First-principles data

S substituting for Si at the (211) twin boundary in C11b MoSi2, one solute atom per 0.85 nm² | r2SCAN (remark: not checked against measurements) | segregation energy at the most stable site, relative to a substitutional site in bulk MoSi₂ (negative = favorable segregation) -1.05 eV
Cl substituting for Si at the coincidence interface of tetragonal MoSi2(110) with N-terminated wurtzite AlN(000-1), one solute atom per 0.71 nm², matched at 4:9 surface cells, rotated by 0.1°, AlN strained by -2.8% and -3.1% | RPBE (remark: not checked against measurements; an idealized interface, with no sites tried inside the AlN) | segregation energy at the most stable site, relative to a substitutional site in bulk MoSi₂ (negative = favorable segregation) -2.53 eV
P substituting for Mo at the coincidence interface of tetragonal MoSi2(110) with Si-terminated 3C-SiC(111), one solute atom per 0.71 nm², matched at 4:9 surface cells, rotated by 0.1°, SiC strained by -2% and -2.3% | PBEsol (remark: not checked against measurements; an idealized interface, with no sites tried inside the SiC) | segregation energy at the most stable site, relative to a substitutional site in bulk MoSi₂ (negative = favorable segregation) -2.91 eV
tetragonal MoSi₂(110) ∥ α-quartz SiO₂(0001) (O-terminated) coincidence interface with Mo on an Si site, one antisite atom per 1.59 nm², 9:7 coincidence of surface cells, 19° rotation, SiO₂ strained by 4.4% and 4% | PBEsol (remark: not checked against measurements; an idealized interface, with no sites tried inside the SiO2; the partner has distorted) | segregation energy at the most stable site, relative to a substitutional site in bulk MoSi₂ (negative = favorable segregation) -2.74 eV